InAl3N4 [P-43m, No. 215] by r²SCAN -> calculated band gap 3.04 eV